Calculated properties

Compound & Symmetry & System & Method & Remark & Formation energy E_f [eV] \\
\hline
NaAcTe₂ & R3̄m & neutral V_Na, 28-atom host supercell, chemical potentials taken from the elemental phases & GGA-PBEsol & doubtful & 2.84 \\